[r2SCAN meta-GGA] Be₄GeN₄ (P4₂/nmc): ΔEf = -0.95 eV per atom
[r2SCAN meta-GGA] Mn8Pd15Ge8F (F-43m): ΔEf = -0.49 eV per atom
[r2SCAN meta-GGA] Ba₂Mg₅Ag₅ (Pmmm): ΔEf = -0.19 eV per atom
[the study of adsorption in HSE06 (starting from r2SCAN's structures)] Ba₂₁OSe₆S₈F₁₂(21̄1̄4) surface (P3̄1m) (remark: at this coverage): H adsorption energy (HSE06) = 0.11 eV
[the study of a defect (r2SCAN, along one configuration coordinate)] CsZnScSeS₂ (Cmc2₁), substitutional P impurity at the S site (P_S): room-temperature spectral width of the acceptor emission = 0.43 eV, Huang-Rhys factor of the defect = 22.6
[r2SCAN+rVV10] CsYS₂(101̄1) surface (R3̄m): E_surf = 0.61 J m-2
[r2SCAN+U] Na₃CuF₆ (Ia3̄): modulus of elasticity in shear = 24 GPa, Young's modulus of elasticity = 62 GPa
[r2SCAN meta-GGA] Zr₅PdSn₃ (P6₃/mcm): average volume per atom = 21.5 Å^3/atom
[r2SCAN+rVV10, against HSE06's band edges] Ag₄Hg₃Sn₂Se₉ (P1), substitutional Pd impurity at the Ag site (Pd_Ag): ionization energy of the deepest defect level, measured from the nearer band edge = 0.44 eV, donor ionisation energy (EC − ED) = 0.56 eV, acceptor CTL w.r.t. VBM = 0.88 eV, classical capture barrier = 0.58 eV, acceptor-related emission peak energy = 0.47 eV
[r2SCAN meta-GGA] Ba₄Zn₂O(001) surface (P4/nmm) (remark: on the first side of (001), N next to Ba, H to Ba and O): energy barrier for NH₃ dissociation from the molecularly adsorbed state (r²SCAN) = 0.06 eV, transition-state energy ETS for dissociative adsorption of NH₃ (r²SCAN) = -0.41 eV
[r2SCAN meta-GGA] In₂Ti₅O₁₂ (C2/m): average volume per atom = 12.7 Å^3/atom
[r2SCAN meta-GGA] Nd₃Ni₆Si₂(510) surface (Im3̄m), spin polarization neglected: E_surf = 1.48 J m-2